At the r2SCAN level, MgZnSi2P4 (I-4) shows a calculated dE_g/d ln V of 2.52 eV, a pressure derivative of the band gap of -29.2 meV per GPa and a calculated change in the minimum direct gap per unit volumetric strain of 2.52 eV.
At the r2SCAN+U level, wolframite-type manganese molybdate (P2/c, No. 13) shows a calculated dE_g/d ln V of 4.54 eV, a pressure derivative of the band gap of -35.7 meV per GPa, a calculated change in the minimum direct gap per unit volumetric strain of 5.18 eV and a relative change in magnetic moments Δm/m at ΔV/V = +1% of 0.11 %.